DFT results

α-cristobalite SiO2(101) surface with 4.9 single silanol groups/nm², reaction O-Si(OEt)3* + H2 → O-SiH(OEt)2* + EtOH (co-reactant's ligand exchange; following O-H* + Si(OEt)4 → O-Si(OEt)3* + EtOH; the grafted Si is bonded to one O of the surface), lateral cell size 1.63 nm² / r²SCAN+rVV10 / new Si-H bond length in the product: 1.47 Å